Calculated properties

Sc2Pd2Pb in #127, neutral Pb monovacancy, pure-element reservoirs, 30-atom supercell | MS-PBEl (remark: doubtful: it includes the strain energy of another functional's geometry) | formation energy E_f: 2.23 eV
ordered Hf0.5Zr0.5Al2 in #216, neutral Hf monovacancy, pure-element reservoirs, 24-atom supercell | rVV10 (remark: doubtful: it includes the strain energy of another functional's geometry) | formation energy E_f: 2.54 eV
Co4InS8 in #216, neutral In-on-S antisite defect (4-fold site), pure-element reservoirs, 26-atom supercell | MACE-MPA-0 (machine-learned potential) | formation energy E_f: 1.21 eV
Cd2BiAsO6 in #36, neutral interstitial Li atom, pure-element reservoirs, 40-atom supercell | SevenNet-0 (machine-learned potential) | formation energy E_f: -1.57 eV
ordered Sn0.1Ge0.1Si0.8 in #1, neutral Si monovacancy (site 2 of 8), pure-element reservoirs, 30-atom supercell | vdW-DF-cx (remark: doubtful: it includes the strain energy of another functional's geometry) | formation energy E_f: 1.91 eV
Ta5Mo3 in #25, neutral Mo monovacancy (next to 4 Mo and 4 Ta), Mo-rich environment, 32 atoms per supercell | r²SCAN | formation energy E_f: 3.82 eV
Hf2PtSe4Te2, neutral Te vacancy (next to 3 Hf) in a sheet, 27-atom cell, from the pure elements | WC (remark: doubtful: it includes the strain energy of another functional's geometry) | formation energy E_f: 1.85 eV
La3In3Ga in #2, neutral interstitial N atom, pure-element reservoirs, 28-atom supercell | r²SCAN | formation energy E_f: -1.81 eV
Ca6InO8 in Fm-3m, neutral In-on-Ca antisite, 30-atom cell, from the pure elements | LDA (remark: doubtful: it includes the strain energy of another functional's geometry) | formation energy E_f: 1.54 eV
Zr2NiAl8 in #123, neutral Zr monovacancy, pure-element reservoirs, 33-atom supercell | r²SCAN+SOC | formation energy E_f: 1.99 eV
Mg2Pb5S4Se3 in #160, neutral S-on-Se antisite defect (site 2 of 3), pure-element reservoirs, 42-atom supercell | r²SCAN | formation energy E_f: -0.13 eV
Bi2InSe4I in C2/m, neutral In-on-Bi antisite, 24-atom cell, from the pure elements | LDA (remark: doubtful: it includes the strain energy of another functional's geometry) | formation energy E_f: 0.36 eV
Pb4Sn3Se2Te5 in #8, neutral Te monovacancy (site 3 of 5), pure-element reservoirs, 42-atom supercell | LDA | formation energy E_f: 2.35 eV
KICl2 in R-3m, neutral I-on-Cl antisite, 28-atom cell, from the pure elements | PBEsol | formation energy E_f: 0.53 eV
Cu2Ni3Ge2 in R-3m, neutral Cu vacancy, 28-atom cell, from the pure elements | r²SCAN | formation energy E_f: 0.74 eV
Hf3ZrS4Se4 in #10, neutral Se monovacancy (next to 1 Hf and 2 Zr), pure-element reservoirs, 24-atom supercell | TM (remark: doubtful: it includes the strain energy of another functional's geometry) | formation energy E_f: 3.64 eV
double perovskite Cs2NaBiF6, neutral F monovacancy, pure-element reservoirs, 30-atom supercell | SevenNet-0 (machine-learned potential) | formation energy E_f: 3.96 eV
Ta3NbV2C6 in #99, neutral C monovacancy (next to 1 Nb and 5 Ta), pure-element reservoirs, 48-atom supercell | SCAN+rVV10 (remark: doubtful: it includes the strain energy of another functional's geometry) | formation energy E_f: 0.50 eV
Hf2Ta3Mo3C8 in #1, neutral Mo monovacancy (site 2 of 3), pure-element reservoirs, 32-atom supercell | PET-MAD-S 1.6 (machine-learned potential) | formation energy E_f: 2.59 eV
Mo3ReS7Te in #6, neutral S monovacancy (site 6 of 7), pure-element reservoirs, 24-atom supercell | rVV10 | formation energy E_f: 3.02 eV
MgZn4Se4Te in #8, neutral interstitial Li atom, pure-element reservoirs, 30-atom supercell | r²SCAN | formation energy E_f: 0.84 eV
Mn3Pt5 in #10, neutral Pt monovacancy (site 4 of 4), Mn-rich environment, 32 atoms per supercell | PBEsol | formation energy E_f: 1.66 eV
Zr4VC2N3 in Imm2, neutral N vacancy (site 1 of 3), 30-atom cell, from the pure elements | vdW-DF2 (remark: doubtful: it includes the strain energy of another functional's geometry) | formation energy E_f: 2.50 eV
Nb2Pd9Zn in #123, neutral Pd-on-Nb antisite defect, pure-element reservoirs, 24-atom supercell | MACE-MPA-0 (machine-learned potential) | formation energy E_f: 1.09 eV
La2Pd4NiSb3 in P-4m2, neutral La vacancy, 30-atom cell, from the pure elements | SevenNet-l3i5 (machine-learned potential) | formation energy E_f: 3.65 eV
Ba3NbTi2O9 in P-3m1, neutral Nb-on-Ba antisite (site 1 of 2), 30-atom cell, from the pure elements | MS-PBEl (remark: doubtful: it includes the strain energy of another functional's geometry) | formation energy E_f: 5.47 eV
InCr3VTe8 in #160, neutral Cr-on-Te antisite defect (next to 2 Cr and 1 V), pure-element reservoirs, 26-atom supercell | r²SCAN+rVV10 (remark: doubtful: it includes the strain energy of another functional's geometry) | formation energy E_f: 2.45 eV
Ba2In4GeSn3 in #115, neutral In-on-Sn antisite defect (5-fold site), pure-element reservoirs, 30-atom supercell | HSE06 (remark: doubtful: it includes the strain energy of another functional's geometry) | formation energy E_f: -0.12 eV
IrRh5S8 in I-4m2, neutral C interstitial, 28-atom cell, from the pure elements | r²SCAN+D3(BJ) (remark: doubtful) | formation energy E_f: 2.69 eV
Zn7S6Se in #44, neutral Se-on-S antisite defect (site 2 of 3), pure-element reservoirs, 28-atom supercell | PBEsol | formation energy E_f: 0.37 eV
CaCoGa4 in Pmma, neutral Co vacancy, 24-atom cell, from the pure elements | PET-OMat-S (machine-learned potential) | formation energy E_f: 1.08 eV
Zr3TiIn3Se8 in R-3m, neutral Ne interstitial, 30-atom cell, from the pure elements | PBEsol | formation energy E_f: 0.13 eV